Calculated properties

Q: What does DFT-PBEsol give for zinc-blende AlP in F-43m (+1.6% uniaxial strain along [001])?
A: The bulk modulus is 85 GPa.
In experiments on unstrained AlP (F-43m), the bulk modulus is 95 GPa.